Q: What does r2SCAN meta-GGA give for TmAgSe2 (space group P-421m)?
A: The shear modulus G is 31 GPa and the modulus of elasticity in tension is 79 GPa.

Task: estimate the r2SCAN+rVV10 result for K2CaSi4O10 (space group P-1).
Answer: bulk modulus B 42 GPa

Q: What does r2SCAN meta-GGA give for Zr₆Zn₇Al₁₃ (space group No. 65)?
A: The shear modulus G is 74 GPa and the modulus of elasticity in tension is 181 GPa.

Q: What does r2SCAN meta-GGA give for HoWO₄Br (space group No. 2)?
A: The formation energy is -2.76 eV per atom.

Q: What does r2SCAN meta-GGA give for BaCa₄Cu₂N₄(110) surface (space group No. 130)?
A: The specific surface energy is 0.86 J/m².

Task: estimate the r2SCAN meta-GGA result for Rb₂NaCa₄CuI₁₂ (space group No. 12).
Answer: shear modulus G 6 GPa and modulus of elasticity in tension 16 GPa

Task: estimate the r2SCAN meta-GGA result for Ti₃Ge (space group No. 86).
Answer: ρ_calc 5.33 g/cm³, energy above the convex hull of competing phases 6 meV/atom, cohesive energy (E_coh) 4.98 eV per atom and N(EF) 0.62 per eV per atom

Q: What does r2SCAN meta-GGA give for the (213) surface of SrNi2B2C (space group I4/mmm) (no spin)?
A: The vacuum work function is 3.19 eV.